Calculated properties

Sc on Mg's site next to Sc on Mg's site in MgO (Fm-3m) (charge 0, spin 1, about D2h symmetry, nucleus: Sc with 6 O at 2.17 to 2.25 Å, part of the defect and with the most spin, mean of 2 alike) was studied in DD-PBE0 on HSE06 geometries (remark: not checked against measurements; the sign means little, as η is near 1), where its scandium-45 quadrupole coupling constant (QCC) equals 4.74 MHz.